Calculated properties

Calculations on an ordered Ge₀.₅Si₀.₅O₂(110) slab (C222₁, no. 20) (slab thickness = 5.1 Å) with LDA yield an E_surf of 0.8 J/m2.

With SevenNet-0 (machine-learned potential), we obtain for a CaFI(112̄0) slab (P6₃/mmc, no. 194) (slab thickness = 8.3 Å) an E_surf of 0.2 J/m2.

With revPBE, we obtain for a Cd₃SSeTe(112̄0) slab (P3m1, no. 156) (slab thickness = 6.5 Å) (remark: doubtful: it includes the strain energy of another functional's geometry) an E_surf of 0.2 J/m2.

Calculations on a CoCuSi₂(100) slab (Pmn2₁, no. 31) (slab thickness = 8.5 Å) with PET-OMat-S (machine-learned potential) yield an E_surf of 1.5 J/m2.

With r²SCAN, we obtain for a LuBa₂Cu₃O₆(101) slab (P4/mmm, no. 123) (slab thickness = 7.2 Å) an E_surf of 1.0 J/m2.

In the lab, NbC (Fm-3m) shows a mean surface energy of 2.35 J/m². With PW91, we obtain for the (110) surface of NbC (F-43m) (5.1 Å film) (remark: doubtful: it includes the strain energy of another functional's geometry) an E_surf of 1.9 J/m2.

With PET-OMat-S+D3(BJ) (machine-learned potential), we obtain for an ordered ZnS₀.₇₅Se₀.₂₅(112̄0) slab (P3m1, no. 156) (slab thickness = 3.8 Å) an E_surf of 0.5 J/m2.

As measured, Fe (Im-3m) has a mean surface energy of 1.95 J/m² (in ultra high vacuum or helium). Calculations on the (111) surface of bcc Fe (Im-3m) (4.1 Å film) with GGA-PBE yield an E_surf of 2.7 J/m2.

Calculations on an alpha-NaVO₃(001) slab (slab thickness = 5.6 Å) with CHGNet 0.3.0 (machine-learned potential) yield an E_surf of 0.3 J/m2.

Calculations on an ordered TaAs₀.₅P₀.₅(010) slab (Imm2, no. 44) (slab thickness = 10.2 Å) with GGA-PBE (remark: doubtful: it includes the strain energy of another functional's geometry) yield an E_surf of 2.5 J/m2.

Calculations on a Co₂NiSi₆(100) slab (I4/mmm, no. 139) (slab thickness = 3.8 Å) with GGA-PBE yield an E_surf of 1.5 J/m2.

Calculations on a Ru₂Al₃(001) slab (I4/mmm, no. 139) (slab thickness = 14.4 Å) with PET-OMat-S (machine-learned potential) yield an E_surf of 1.2 J/m2.

Calculations on a Ti₂CuAl₃(010) slab (Cm, no. 8) (slab thickness = 3.8 Å) with GGA-PBE yield an E_surf of 1.8 J/m2.

Calculations on a LuNi₄P₂(001) slab (P4₂/mnm, no. 136) (slab thickness = 7.1 Å) with r²SCAN (remark: doubtful: it includes the strain energy of another functional's geometry) yield an E_surf of 2.0 J/m2.

With GGA-PBEsol, we obtain for a wurtzite AlAs(112̄0) slab (slab thickness = 10.0 Å) an E_surf of 0.7 J/m2.

Calculations on a L21 VCo₂Si(110) slab (slab thickness = 4.0 Å) with GGA-PBE yield an E_surf of 1.9 J/m2.

With r²SCAN, we obtain for the (110) surface of L10 NiFe (P4/mmm) (7.0 Å film) an E_surf of 2.6 J/m2.

With PET-MAD-S 1.6 (machine-learned potential), we obtain for an AuCdSn₂(101̄0) slab (P3̄m1, no. 164) (slab thickness = 7.8 Å) an E_surf of 0.6 J/m2.

With GGA-PBE, we obtain for the (001) surface of rock-salt HfN (Fm-3m) (9.1 Å film) an E_surf of 1.5 J/m2.

With RPBE, we obtain for the (100) surface of SnGeO4 (Cmmm) (9.7 Å film) (remark: doubtful: it includes the strain energy of another functional's geometry) an E_surf of 0.9 J/m2.

With GGA-PBE, we obtain for a Ga₃PAsSb(112̄0) slab (P3m1, no. 156) (slab thickness = 8.1 Å) (remark: doubtful: it includes the strain energy of another functional's geometry) an E_surf of 0.5 J/m2.

Calculations on the (010) surface of Li2Ga (Cmcm) (4.7 Å film) with PBEsol+D3(BJ) yield an E_surf of 1.5 J/m2.

Calculations on an ordered Hf₀.₂₅Zr₀.₇₅N(112̄0) slab (P6̄m2, no. 187) (slab thickness = 7.9 Å) with PET-OMAD-S (machine-learned potential) yield an E_surf of 2.5 J/m2.

With r²SCAN, we obtain for a TiCoSi(101̄0) slab (P6̄2m, no. 189) (slab thickness = 15.6 Å) (remark: doubtful: it includes the strain energy of another functional's geometry) an E_surf of 3.0 J/m2.

With GGA-PBEsol, we obtain for a ZrTa₂C₃(001) slab (I4/mmm, no. 139) (slab thickness = 20.3 Å) an E_surf of 1.9 J/m2.

With PET-OMat-S (machine-learned potential), we obtain for a TlSe-type InTe(101) slab (slab thickness = 8.3 Å) an E_surf of 0.3 J/m2.

With MEAM (force field), we obtain for a L12 TiPd₃(111) slab (Pm3̄m, no. 221) (slab thickness = 4.5 Å) an E_surf of 2.0 J/m2.

When TiO2 (brookite, Pbca) is measured, the mean surface energy is 1 J/m² (calorimetry). Calculations on a brookite TiO₂(010) slab (Pbca, no. 61) (slab thickness = 9.3 Å) with rigid-ion Morse (force field) yield an E_surf of 2.0 J/m2.

With SCAN, we obtain for the (100) surface of TiMo (Cmmm) (10.9 Å film) (remark: doubtful: it includes the strain energy of another functional's geometry) an E_surf of 2.7 J/m2.

Calculations on the (001) surface of rock-salt InN (Fm-3m) (14.0 Å film) with SevenNet-l3i5 (machine-learned potential) yield an E_surf of 0.6 J/m2.

With rev-vdW-DF2, we obtain for a NiO(110) slab (Fm3̄m, no. 225) (slab thickness = 4.3 Å) (remark: doubtful: it includes the strain energy of another functional's geometry) an E_surf of 1.0 J/m2.

Measurements on SiO2 (phase not stated) find a mean surface energy of 0.3 J/m². With PET-OMat-S+D3(BJ) (machine-learned potential), we obtain for the (110) surface of stishovite (SiO2) (P42/mnm) (5.9 Å film) an E_surf of 1.3 J/m2.